Simulation summary

r²SCAN+rVV10 predicts that a single Cu adatom on bare InP(110) has a nearest P neighbor distance at the minimum-energy binding site of 2.27 angstrom, a vertical adatom height in the most favourable adsorption site, referenced to the clean surface's outermost atom of -0.20 angstrom, a net atomic charge from Bader analysis at the most stable site of 0.16 e and an abs(μ_spin) on the adatom (Hirshfeld, lowest site) of 0.20 μB.